First-principles data

formula & space group & case & method & result \\
\hline
eta2-CuAl & - & (31-2) surface plane & r²SCAN & work function Φ 4.36 eV \\
orthorhombic Sc2SeS2 & Immm, orthorhombic & - & HSE & net magnetization 0.00 μB/atom \\